Simulation summary

ZrO2:Y,Ta (6.25 and 6.25 cat%, respectively) in the monoclinic P21/c phase, fully relaxed, single Zr28Y2Ta2O64 SQS / DFT (LDA) / average clamped static dielectric constant 19.8 / lowest eigenvalue of the clamped static dielectric tensor 16.0 / intermediate principal component of the static permittivity tensor (clamped) 20.7 / largest principal static ε_r at constant strain 22.6
polar orthorhombic (Pca21) HfO2 with Si on 6.25% of the cation sites, (001) film, -3% biaxial strain, one Hf30Si2O64 SQS / DFT-PBEsol (remark: not checked against measurements) / average clamped static dielectric constant 20.8 / out-of-plane static relative permittivity of the film, strain-clamped 23.1 / mean electronic dielectric constant 5.09 / static dielectric tensor component ε_11 at fixed strain, with 1 along the long axis a 18.4 / static dielectric tensor component ε_22 at constant strain 20.8 / κ along the polar axis c (static, fixed strain) 23.1
polar orthorhombic (Pca21) Hf0.5Zr0.5O2 with Ca on 6.25% of the cation sites and W on 6.25% of the cation sites, fully relaxed, single Hf14Zr14Ca2W2O64 SQS / DFT-r2SCAN / average clamped static dielectric constant 25.4 / static dielectric tensor component ε_11 at fixed strain, with 1 along the long axis a 21.6 / static dielectric tensor component ε_22 at constant strain 27.9 / κ along the polar axis c (static, fixed strain) 26.8
rutile TiO2 with 1 Ti replaced by Te in a supercell of 16 formula units, stress-free, space group Cm, the ideal rutile cell's axes a ≤ b, single domain at 0 K and fixed strain / DFT-PBEsol (remark: the same calculation in r2SCAN+rVV10 missed its lab check; functionals disagree on how polar it is; the cell is polar, so this may be a frozen ferroelectric's response; undoped rutile TiO2 comes out much too soft) / Tr(ε_static)/3 530 / static κ along the a axis 530 / b-axis static k value 530 / c-axis static dielectric constant 530
lanthanum-doped TiO2 anatase (2 La in place of titanium and 1 vacant oxygen site in 24 formula units), lowest arrangement found, stress-free, space group Pmm2, the ideal anatase cell's axes a ≤ b, single domain at 0 K and fixed strain / DFT-PBEsol (remark: the same calculation in r2SCAN+rVV10 missed its lab check; the anatase cell is partly reconstructed; the cell is polar, so this may be a frozen ferroelectric's response) / Tr(ε_static)/3 52.8 / static κ along the a axis 67.7 / b-axis static k value 62.7 / c-axis static dielectric constant 27.9
polar orthorhombic (Pca21) HfO2 with Ca on 3.12% of the cation sites and compensating vacancies on 1.56% of the O sites, (001) film at +2% biaxial strain, one quasi-random Hf31CaO63 cell / DFT-PBEsol (remark: not checked against measurements) / average clamped static dielectric constant 24.8 / out-of-plane static relative permittivity of the film, strain-clamped 25.1 / mean electronic dielectric constant 5.06 / static dielectric tensor component ε_11 at fixed strain, with 1 along the long axis a 21.5 / static dielectric tensor component ε_22 at constant strain 27.9 / κ along the polar axis c (static, fixed strain) 25.1
perovskite NaTaO3, (001) film at 0% biaxial strain, space group Pnma, pseudocubic axes a ≤ b, single domain at 0 K and fixed strain / r2SCAN+rVV10 with PBEsol's Born charges and ε∞ (remark: this method missed its lab check; the soft mode is very sensitive to the pseudopotentials) / Tr(ε_static)/3 121 / static k value in the film thickness direction 125 / static κ along the a axis 111 / b-axis static k value 126 / c-axis static dielectric constant 125
Ge-doped polar orthorhombic (Pca2_1) ZrO2 with Ge on 3.12% of the cation sites and uncompensated vacancies on 1.56% of the O sites, fully relaxed, single Zr31GeO63 SQS / r2SCAN+rVV10 (remark: not checked against measurements) / average clamped static dielectric constant 25.6 / mean electronic dielectric constant 5.09 / static dielectric tensor component ε_11 at fixed strain, with 1 along the long axis a 23.1 / static dielectric tensor component ε_22 at constant strain 26.4 / κ along the polar axis c (static, fixed strain) 27.2
Y,Ti-codoped m-Hf0.5Zr0.5O2 (P21/c), 6.25% Y and 3.12% Ti per cation site, compensating V_O on 1.56% of O sites, fully relaxed, single Zr15Hf14Y2TiO63 SQS / DFT-HSE06 / average clamped static dielectric constant 18.3 / lowest eigenvalue of the clamped static dielectric tensor 16.0 / intermediate principal component of the static permittivity tensor (clamped) 18.7 / largest principal static ε_r at constant strain 20.1
Y,Ga-codoped m-ZrO2 (P21/c), 3.12% Y and 3.12% Ga per cation site, compensating V_O on 1.56% of O sites, fully relaxed, single Zr30YGaO63 SQS / DFT (LDA) / average clamped static dielectric constant 19.4 / lowest eigenvalue of the clamped static dielectric tensor 16.6 / intermediate principal component of the static permittivity tensor (clamped) 20.2 / largest principal static ε_r at constant strain 21.5
rocksalt MgO with 2 Mg replaced by Be in a supercell of 16 formula units, one quasi-random cell, stress-free, space group Cm, pseudocubic axes a ≤ b ≤ c, single domain at 0 K and fixed strain / DFT (LDA) (remark: the same calculation in r2SCAN+rVV10 missed its lab check; r2SCAN+rVV10 misses the rise in permittivity seen in real (Be,Mg)O films) / Tr(ε_static)/3 9.85 / static κ along the a axis 9.60 / b-axis static k value 9.60 / c-axis static dielectric constant 10.4
In-doped, O-deficient tetragonal ZrO2 (P42/nmc) with In on 6.25% of cation sites and compensating vacancies on 1.56% of O sites, on a (111) polar-phase template at 0% epitaxial strain, in its own energetically favored orientation, one Zr30In2O63 quasirandom configuration / DFT-PBEsol (remark: the same calculation in r2SCAN+rVV10 missed its lab check) / average clamped static dielectric constant 51.1 / static relative permittivity perpendicular to the film plane, strain held fixed, 4-fold axis inclined about 55° to the normal 50.9 / lowest eigenvalue of the clamped static dielectric tensor 20.5 / intermediate principal component of the static permittivity tensor (clamped) 64.1 / largest principal static ε_r at constant strain 68.7
HfO2:In,Nb (3.12 and 3.12 cat%, respectively) in the monoclinic P21/c phase, fully relaxed, single Hf30InNbO64 SQS / DFT-PBEsol / average clamped static dielectric constant 18.7 / lowest eigenvalue of the clamped static dielectric tensor 15.3 / intermediate principal component of the static permittivity tensor (clamped) 19.4 / largest principal static ε_r at constant strain 21.5
monoclinic (P21/c) HfO2 with N on 3.12% of the anion sites and F on 3.12% of the anion sites, supercell of Hf32O60N2F2, σ_ij = 0 for all components / DFT-r2SCAN / average clamped static dielectric constant 17.5 / lowest eigenvalue of the clamped static dielectric tensor 14.8 / intermediate principal component of the static permittivity tensor (clamped) 18.3 / largest principal static ε_r at constant strain 19.3
monoclinic (P21/c) HfO2 with Dy on 12.5% of the cation sites and compensating vacancies on 3.12% of the O sites, stress-free, one quasi-random Hf28Dy4O62 cell / DFT-r2SCAN / average clamped static dielectric constant 17.6 / lowest eigenvalue of the clamped static dielectric tensor 15.2 / intermediate principal component of the static permittivity tensor (clamped) 18.0 / largest principal static ε_r at constant strain 19.6
Yb-doped, O-deficient tetragonal Hf0.5Zr0.5O2 (P42/nmc) with Yb on 6.25% of cation sites and compensating vacancies on 1.56% of O sites, fully relaxed, single Hf15Zr15Yb2O63 SQS / DFT-HSE06 (remark: the same calculation in r2SCAN+rVV10 missed its lab check) / average clamped static dielectric constant 49.9 / lowest eigenvalue of the clamped static dielectric tensor 20.3 / intermediate principal component of the static permittivity tensor (clamped) 58.0 / largest principal static ε_r at constant strain 71.4
Ce-doped t-Hf0.5Zr0.5O2 (P42/nmc, 6.25% Ce on cation sites), fully relaxed, single Hf15Zr15Ce2O64 SQS / r2SCAN+rVV10 (remark: this method missed its lab check; functionals disagree widely) / average clamped static dielectric constant 58.6 / lowest eigenvalue of the clamped static dielectric tensor 19.1 / intermediate principal component of the static permittivity tensor (clamped) 74.9 / largest principal static ε_r at constant strain 81.8
polar orthorhombic (Pca21) HfO2 with Ni on 3.12% of the cation sites and compensating vacancies on 1.56% of the O sites, stress-free, one quasi-random Hf31NiO63 cell / DFT-r2SCAN / average clamped static dielectric constant 21.2 / static dielectric tensor component ε_11 at fixed strain, with 1 along the long axis a 18.9 / static dielectric tensor component ε_22 at constant strain 22.8 / κ along the polar axis c (static, fixed strain) 21.9
polar orthorhombic (Pca21) Hf0.5Zr0.5O2 with Y on 6.25% of the cation sites and compensating vacancies on 1.56% of the O sites, (001) film at -1% biaxial strain, one quasi-random Hf15Zr15Y2O63 cell / DFT-r2SCAN (remark: not checked against measurements) / average clamped static dielectric constant 22.7 / out-of-plane static relative permittivity of the film, strain-clamped 24.8 / mean electronic dielectric constant 4.80 / static dielectric tensor component ε_11 at fixed strain, with 1 along the long axis a 19.7 / static dielectric tensor component ε_22 at constant strain 23.6 / κ along the polar axis c (static, fixed strain) 24.8
(Y,Ga):Hf0.5Zr0.5O2, tetragonal P42/nmc, 3.12% Y plus 3.12% Ga cation-site substitution with compensating vacancies on 1.56% of O sites, fully relaxed, single Hf15Zr15YGaO63 SQS / DFT-r2SCAN (remark: the same calculation in r2SCAN+rVV10 missed its lab check; the tetragonal cell is distorted, and is tetragonal only on average; linear only in small fields) / average clamped static dielectric constant 41.8 / lowest eigenvalue of the clamped static dielectric tensor 19.4 / intermediate principal component of the static permittivity tensor (clamped) 45.1 / largest principal static ε_r at constant strain 60.8
Al-doped, O-deficient tetragonal HfO2 (P42/nmc) with Al on 6.25% of cation sites and compensating vacancies on 1.56% of O sites, on a (111) polar-phase template at +2% epitaxial strain, in its own energetically favored orientation, one Hf30Al2O63 quasirandom configuration / DFT-r2SCAN (remark: the same calculation in r2SCAN+rVV10 missed its lab check; the tetragonal cell is distorted, and is tetragonal only on average) / average clamped static dielectric constant 35.6 / static relative permittivity perpendicular to the film plane, strain held fixed, 4-fold axis inclined about 55° to the normal 28.1 / lowest eigenvalue of the clamped static dielectric tensor 21.5 / intermediate principal component of the static permittivity tensor (clamped) 34.0 / largest principal static ε_r at constant strain 51.4
coherent rutile TiO2/SnO2 multilayer with periodic (110) stacking, 1 and 1 cation planes in turn, stress-free, space group Pm, the ideal rutile cell's axes a ≤ b, single domain at 0 K and fixed strain / DFT-PBEsol (remark: the same calculation in r2SCAN+rVV10 missed its lab check; the cell is polar, so this may be a frozen ferroelectric's response; undoped rutile TiO2 comes out much too soft) / Tr(ε_static)/3 47.0 / zero-frequency relative permittivity along the layer normal 24.6 / static κ along the a axis 22.7 / b-axis static k value 22.7 / c-axis static dielectric constant 95.6
polar orthorhombic (Pca21) ZrO2 with Sr on 3.12% of the cation sites and compensating vacancies on 1.56% of the O sites, (001) film at +3% biaxial strain, one quasi-random Zr31SrO63 cell / r2SCAN+rVV10 (remark: not checked against measurements) / average clamped static dielectric constant 29.7 / out-of-plane static relative permittivity of the film, strain-clamped 31.9 / mean electronic dielectric constant 4.96 / static dielectric tensor component ε_11 at fixed strain, with 1 along the long axis a 22.8 / static dielectric tensor component ε_22 at constant strain 34.4 / κ along the polar axis c (static, fixed strain) 31.9
Hf0.5Zr0.5O2 with the monoclinic P21/c structure, Gd acceptors on 6.25% of the cation sublattice, O-site vacancies (1.56%) providing charge compensation, on a (001) polar-phase template at -1% epitaxial strain, in its own energetically favored orientation, one Hf15Zr15Gd2O63 quasirandom configuration / DFT (LDA) (remark: not checked against measurements) / average clamped static dielectric constant 17.7 / static relative permittivity perpendicular to the film plane, strain held fixed, long axis along the normal and twofold axis lying in the plane 15.2 / mean electronic dielectric constant 5.09 / lowest eigenvalue of the clamped static dielectric tensor 15.0 / intermediate principal component of the static permittivity tensor (clamped) 18.5 / largest principal static ε_r at constant strain 19.5